DFT results

At the r2SCAN+rVV10 level, Cl5 K2 O1 Tc1 (Pnma) shows a conduction-band effective mass of 4.00 m_e.

According to r2SCAN, scheelite-type NaLaMo2O8 (I-4) has a conduction-band effective mass of 3.00 m_e.

At the r2SCAN level, CaLaON (R3m) shows a conduction-band effective mass of 0.64 m_e.

At the r2SCAN+U level, Co2 F8 Pb1 (I-42m) shows a conduction-band effective mass of 8.10 m_e.